Calculated properties

Task: estimate the transition-state theory on RPBE//r²SCAN+rVV10 result for the etch step CF3I(g) → CF3 (on 1 O) + I (on 2 Zn) (CF3I breaking its C-I bond) on bare wz-ZnO(10-10) slab (1.34 nm² cell) (remark: not checked against measurements).
Answer: log10(r/s⁻¹) for barrier crossing per vacant site from the gas at 1 Torr and 250 °C -14.4, log10(r/s⁻¹) for barrier crossing per vacant site from the gas at 1 Torr and 600 °C -7.9, log10 of the rate constant in s⁻¹ for reaction from the adsorbed state at 25 °C -17.8, log10 of the rate constant in s⁻¹ for reaction from the adsorbed state at 250 °C -4.8 and log10 of the rate constant in s⁻¹ for reaction from the adsorbed state at 600 °C 2.2

Task: estimate the LC-ωPBE-D3(BJ)/SMD//B3LYP-D4 result for aqueous Si–N bond cleavage in Si(NH$_2$)(OH)$_2$-NHSiH$_3$ (Si3N4 cluster model) by H2O with the assistance of H$_3$PO$_4$ (3 further explicit waters, etchant at 1 mol/L, associative path) (remark: this method missed its lab check; another of the molecules may react from a side branch more easily; ωB97M-V's Si-N barriers are far below those from measured etch rates).
Answer: Δ‡G at 25 °C (greatest increase from the reactants or any preceding local minimum) 35.1 kJ/mol and base-10 logarithm of the per-bond Eyring rate in s⁻¹ at 25 °C and an etchant concentration of 1 mol L⁻¹ 6.7

Q: What does DFT-LDA give for a bilayer of WSiGeN4 (N-Ge-N-W-N-Si-N from the bottom) on WSiGeN4 (N-Si-N-W-N-Ge-N from the bottom) in AbBcBbA AbBcBbA stacking (sites lettered from the bottom, anions in capitals) (remark: not checked against measurements)?
A: The relative energy with respect to AbBcBbA BcCaCcB stacking is 47.03 meV per unit cell and the distance from the top atomic plane of the lower layer to the bottom atomic plane of the upper layer is 3.541 Å.

Task: estimate the HSE result for Li on Ga's site next to Mg on Ga's site in wurtzite GaN (space group P63mc) (in its lowest form at each charge) (remark: the pair may not be bound; not checked against measurements).
Answer: lowest eigenvalue of the elastic dipole tensor in charge state -3, with the Fermi level at the VBM (positive for lattice expansion) 6.0 eV, middle of the three eigenvalues of the elastic dipole P, charge state q = -3, Fermi level pinned at the VBM, P > 0 for expansion 6.4 eV and maximum eigenvalue of the elastic dipole tensor P$_{ij}$ for q = -3 and E$_F$ = E$_{VBM}$ (positive = expansive) 9.7 eV

Task: estimate the optB86b-vdW result for a bilayer of GaSe-type Ga2SeTe (Se-Ga-Ga-Te from the bottom) on ZrSe2 midway between AbC AccA and AbC BaaB stacking (sites lettered from the bottom, anions in capitals, strained to a common lattice) (remark: not checked against measurements; rough, as the gap is nearly or fully closed; sensitive to the choice of valence shells).
Answer: energy relative to AbC AccA stacking 21.34 meV per unit cell and distance from the top atomic plane of the lower layer to the bottom atomic plane of the upper layer 3.224 Å

Task: estimate the optB88-vdW//rev-vdW-DF2 result for the reaction SiH2I2* → SiH2I* + I* on Si-terminated PtSi(011) (axes b < a < c) precovered with 15.8 Si per nm² (1.58 nm² cell) (remark: the same calculation in rev-vdW-DF2 missed its lab check on clean surfaces' barriers; the surface itself rearranges; the layer rearranges into a lower form than its reference; the search may have missed a lower arrangement of the layer).
Answer: reverse barrier height, E$_b$,rev, from products at infinite separation on the surface 1.85 eV

Q: What does HSE give for $\mathrm{C_{Ge}}$–$\mathrm{V_{Ge}}$ in diamond-cubic germanium (space group #227) (at the measured lattice, charge -3, spin 1/2, about Cs symmetry, nucleus: Ge with 1 C at 1.99 Å and 3 Ge at 2.49 to 2.51 Å, 1.99 Å from the atom with the most spin, mean of 3 alike) (remark: the isotropic part lacks core polarization)?
A: The a$_{iso}$(⁷³Ge) is 12.2 MHz and the ⁷³Ge axial hyperfine parameter b (defined by A∥ = a + 2b) is -0.53 MHz.

Task: estimate the r²SCAN result for an O atom (bonded to 1 In, 1 Ga and 1 Zn; 2.98 Å from the defect) at interstitial H (charge -1; as H on metal; nearest metals Ga at 1.7 Å, Zn at 1.7 Å, Zn at 2.7 Å, Ga at 3.3 Å and Ga at 3.3 Å) in amorphous InGaZnO4 (remark: not checked against measurements; a learned potential made the glass; usually not the lowest form at this charge; includes a lasting rearrangement of the glass; without the cell's charged background, about 0.2 eV higher per unit of positive charge; with the core hole its sign may differ).
Answer: O 1s XPS binding energy shift (initial-state approximation) referenced to the mean of all O sites in the defect-free film -0.07 eV and initial-state ΔBE(O 1s) vs. the same atom without the defect -0.06 eV